Calculated properties

r2SCAN predicts that interstitial In (In_i) diffusion in monoclinic hafnium oxide (path: the lowest for long-range travel within one plane, charge +3) (remark: a rival form or path lies close; not checked against measurements) has a migration barrier at a hydrostatic volumetric strain of -1.5% of 2.592 eV, a migration barrier at a hydrostatic volumetric strain of +1.5% of 2.195 eV, a hopping barrier for (001) biaxial strain of -2% of 2.405 eV, a migration energy at -1% strain under uniaxial stress along [100] of 2.467 eV and a migration energy at +1% strain under uniaxial stress along [100] of 2.325 eV.
r2SCAN predicts that interstitial Au (Au_i) diffusion in 4H-silicon carbide in P63mc (path: the lowest for long-range travel within one plane, charge +1) (remark: a rival form or path lies close; not checked against measurements) has a migration barrier at a hydrostatic volumetric strain of -1.5% of 1.057 eV, a migration barrier at a hydrostatic volumetric strain of +1.5% of 0.946 eV, a hopping barrier for (001) biaxial strain of -2% of 1.491 eV, a hopping barrier for (001) biaxial strain of +2% of 0.892 eV, an Em under [100] uniaxial stress at -1% strain (most favourable orientation) of 1.020 eV and an Em under [100] uniaxial stress at +1% strain (most favourable orientation) of 0.937 eV.
r2SCAN gives interstitial Ta (Ta_i) diffusion in diamond cubic silicon (path: the lowest for long-range travel, charge 0) (remark: a change of spin could lower the barrier; this method missed its lab check) a migration barrier at a hydrostatic volumetric strain of -1.5% of 2.665 eV, a migration barrier at a hydrostatic volumetric strain of +1.5% of 2.408 eV, a lowest migration barrier over all orientations under +2% biaxial strain in the (001) plane of 2.205 eV, an Em under [110] uniaxial stress at -1% strain (most favourable orientation) of 2.542 eV and an Em under [110] uniaxial stress at +1% strain (most favourable orientation) of 2.447 eV.
PBEsol gives the Cu–vacancy pair moving on the W sublattice in bcc tungsten (path: the lowest for long-range travel) (remark: this method missed its lab check) a migration barrier at a hydrostatic volumetric strain of -1.5% of 1.762 eV, a migration barrier at a hydrostatic volumetric strain of +1.5% of 1.759 eV, a lowest migration barrier over all orientations under -2% biaxial strain in the (110) plane of 1.663 eV, a lowest migration barrier over all orientations under +2% biaxial strain in the (110) plane of 1.666 eV, an Em under [100] uniaxial stress at -1% strain (most favourable orientation) of 1.749 eV and an Em under [100] uniaxial stress at +1% strain (most favourable orientation) of 1.746 eV.
r2SCAN predicts that the C–vacancy pair moving on the N sublattice in wurtzite aluminum nitride (path: the lowest for long-range travel within one plane, charge +2) (remark: a rival form or path lies close; not checked against measurements) has a migration barrier at a hydrostatic volumetric strain of -1.5% of 3.422 eV, a migration barrier at a hydrostatic volumetric strain of +1.5% of 3.353 eV, a hopping barrier for (001) biaxial strain of -2% of 3.423 eV, a hopping barrier for (001) biaxial strain of +2% of 3.270 eV, an Em under [100] uniaxial stress at -1% strain (most favourable orientation) of 3.383 eV and an Em under [100] uniaxial stress at +1% strain (most favourable orientation) of 3.356 eV.
PBEsol predicts that interstitial B (B_i) diffusion in 3C-silver (path: the lowest for long-range travel) (remark: this method missed its lab check) has a migration barrier at a hydrostatic volumetric strain of -1.5% of 1.018 eV, a migration barrier at a hydrostatic volumetric strain of +1.5% of 0.944 eV, a lowest migration barrier over all orientations under -2% biaxial strain in the (111) plane of 0.809 eV, a lowest migration barrier over all orientations under +2% biaxial strain in the (111) plane of 0.764 eV, an Em under [100] uniaxial stress at -1% strain (most favourable orientation) of 0.925 eV and an Em under [100] uniaxial stress at +1% strain (most favourable orientation) of 0.944 eV.
r2SCAN gives Ni migration by the interstitial mechanism in diamond-cubic Ge in Fd-3m (path: the lowest for long-range travel, charge 0) (remark: an unconfirmed saddle; this method missed its lab check) a migration barrier at a hydrostatic volumetric strain of -1.5% of 0.328 eV, a migration barrier at a hydrostatic volumetric strain of +1.5% of 0.363 eV, a lowest migration barrier over all orientations under -2% biaxial strain in the (001) plane of 0.289 eV, a lowest migration barrier over all orientations under +2% biaxial strain in the (001) plane of 0.350 eV, an Em under [110] uniaxial stress at -1% strain (most favourable orientation) of 0.334 eV and an Em under [110] uniaxial stress at +1% strain (most favourable orientation) of 0.357 eV.
r2SCAN gives interstitial B (B_i) diffusion in HfZrO4 (HZO) in Pc (an ordered alloy, path: the lowest for long-range travel along one line, charge +3) (remark: a rival form or path lies close; not checked against measurements) a migration barrier at a hydrostatic volumetric strain of -1.5% of 0.791 eV, a migration barrier at a hydrostatic volumetric strain of +1.5% of 0.841 eV, a hopping barrier for (001) biaxial strain of -2% of 0.836 eV, a hopping barrier for (001) biaxial strain of +2% of 0.785 eV, a migration energy at -1% strain under uniaxial stress along [100] of 0.815 eV and a migration energy at +1% strain under uniaxial stress along [100] of 0.815 eV.